Calculated properties

Cd2Cl6Zn in C2/m
functional: GLLB-SC
remark: doubtful
hole mass (harmonic mean over directions): 1.962 m_e

MgGeN2 (magnesium germanium nitride) in P3m1
functional: GLLB-SC
remark: doubtful
hole mass (harmonic mean over directions): 0.752 m_e